At the PBE+D3(BJ) level, ordered SnS₀.₅Se₁.₅ [P-3m1] (-1% biaxial strain in the (0001) plane) shows a harmonic average of the effective mass of holes over crystal directions of 0.547 m_e, a strain energy of 1.945 meV atom⁻¹ and a mean biaxial stress (tension positive) of -1.262 GPa.
At the r2SCAN meta-GGA level, Nb₂TiVSi₄ [Pmm2] (+2.4% uniaxial strain along [100]) shows a calculated energy gap of 0.00 eV.
According to optB88-vdW, SnSSe [R3m] has a formation enthalpy of -0.14 eV per atom.
According to PBE+D3(BJ), TiSnSe4 [P2/m] has a cell volume per atom of 23.4 Å³/atom.
According to MACE-MPA-0 (machine-learned potential), Fe4CoO5 [I4/mmm] has a Hill-averaged shear modulus GH of 40.66 GPa, a VRH Young's modulus of 113.6 GPa, an elastic stiffness constant C11 of 250.4 GPa, an elastic stiffness constant C12 of 124.7 GPa, an elastic stiffness constant C13 of 173.9 GPa and an elastic stiffness constant C33 of 201.9 GPa.
At the PET-OMat-S (machine-learned potential) level, Co₅CuSn₂ [Pmm2] shows a K0 of 141 GPa.
According to SevenNet-l3i5 (machine-learned potential), W₃TeO₁₂ [Pmm2] has a cell volume per atom of 14.4 Å³/atom.
At the SevenNet-0 (machine-learned potential) level, Ta₃Mo₂VC₆ [Pm] (remark: without LO-TO splitting) shows an ω_max(Γ) of 608 1/cm.
According to PBE+D3(BJ), ScSbSe₂Te [R3m] (+1.5% uniaxial strain along [1-100]) has a harmonic average of the effective mass of holes over crystal directions of 0.466 m_e, a strain energy of 1.189 meV atom⁻¹ and a uniaxial tensile stress (negative in compression) of 0.989 GPa.
According to DFT (PBE), SnSi3C2Ge2 [P3m1] has an average DOS within approximately ±0.2 eV of the Fermi level of 0.183 states/eV per atom.
At the r2SCAN meta-GGA level, NiAl7 [C2/m] (-0.75% biaxial strain in the (001) plane) shows a strain energy of 0.942 meV atom⁻¹ and a mean biaxial stress (tension positive) of -1.533 GPa.
At the HSE06 hybrid DFT level, AgAlTe2 [I-42d] (+3% uniaxial strain along [100]) shows a calculated min. direct gap of 2.063 eV. Experimentally, unstrained AgAlTe2 (I-42d) has a band gap of 2.27 eV.